DFT results

crystal & case & method & remark & change in work function on coating (the step in the vacuum level, with no band bending) [eV] \\
\hline
bare rutile SnO2(110) & ordered monolayer of the amine C18H39N (R-NH2 → RNH2*, R = octadecyl), 2.33 molecules per nm², 1 per cell & optB88-vdW on rev-vdW-DF2 geometries & this kind of calculation missed its lab check; sensitive to the slab's thickness; such changes were mostly too negative & -2.19 \\